DFT results

Compound & Case & Method & Remark & Result \\
\hline
near-interface V_O–Cl complex for SiO$_{2}$ on Si$_{0.75}$Ge$_{0.25}$(001) pseudomorphically strained to Si & depth in Si$_{0.75}$Ge$_{0.25}$ = 0.3 Å, relative to interface 1 & TASK & one site in one model; a metastable level in HSE06; the same calculation in HSE06 missed its lab check & (+1/0) charge transition level above the VBM of Si$_{0.75}$Ge$_{0.25}$ 0.65 eV; (0/-1) charge transition level above the VBM of Si$_{0.75}$Ge$_{0.25}$ 0.29 eV \\
As_Si–H complex near the interface of HfO$_{2}$/SiO$_{2}$ on Si$_{0.75}$Ge$_{0.25}$(001) strained to Si & 3.1 Å into the Si$_{0.75}$Ge$_{0.25}$ from interface 1, its upper (001) face against SiO$_{2}$ & DFT-HSE06 & one site in one model; one charge is only metastable; the passivant doesn't stay bonded at the defect; this method missed its lab check & (+2/0) charge transition level above the VBM of Si$_{0.75}$Ge$_{0.25}$ -0.08 eV; (+1/0) charge transition level above the VBM of Si$_{0.75}$Ge$_{0.25}$ -0.19 eV \\